First-principles data

Crystal  Symmetry  System  Method  Remark  E_vac − E_VBM [eV]
Ag1 Cl6 Fr2 Sc1  Fm-3m  (110) slab, d_slab = 7.3 Å  DFT (PBEsol)  -  6.61
Hf1 Se1 Te1  Pm  atomically thin sheet, 1-layer  HSE12s  -  5.15
Br1 Cl2 Tl1  Cm  atomically thin sheet, 1-layer  vdW-DF-cx  doubtful  7.42
Al1 Ga1 Se3  C2/m  atomically thin sheet, 2 layers thick  PBEsol+D3(BJ)  -  5.99